Computed values

With DFT (PBE), we obtain for the (001) facet of CrB-type NiB (7.5 Å thick layer) a mean nearest-neighbour distance of 1.936 Å, a distance between the top and bottom atomic planes of the slab of 5.847 Å and a min. internuclear distance of 1.781 Å. With rSCAN, we obtain for monoclinic AlGa<sub>4</sub>Sb<sub>2</sub>As<sub>3</sub> (Cm) (remark: doubtful: it includes the strain energy of another functional's geometry) an E<sub>mix</sub> (ref. Ga<sub>4</sub>AlSb<sub>5</sub> and Ga<sub>4</sub>AlAs<sub>5</sub>, both Imm2) of 20.38 meV per atom. Calculations on the (001) facet of monoclinic Pt<sub>2</sub>GeSi (P2<sub>1</sub>/c) (3.7 Å thick layer) with r²SCAN+rVV10 yield a calculated electronic band gap of 0.0 eV. Calculations on a neutral Se vacancy (next to 6 Cd) in Cd3MgSe4 (R-3m) (32-atom cell, from the pure elements) with optB86b-vdW (remark: doubtful: it includes the strain energy of another functional's geometry) yield an energy of formation of 2.0 eV.